Task: estimate the DFT (PBE) result for rhombohedral PtCoOSe in R3m (-1.2% biaxial strain in the (10-10) plane) (remark: doubtful).
Answer: energy relative to the unstrained cell 3.856 meV/atom

Task: estimate the DFT (PBEsol) result for trigonal Al4ZrC4 in P-3m1 (at 16 GPa).
Answer: density of states within about 0.4 eV of the Fermi level 0.117 states/eV per atom

Q: What does DFT (PBEsol) give for orthorhombic NbWCN in Pmma?
A: The formation energy is -0.6 eV/atom.

Q: What does DFT (PBEsol) give for cubic chromium mononitride in Fm-3m (on the lattice of NbN)?
A: The magnetic moment is 1.4 μB/atom.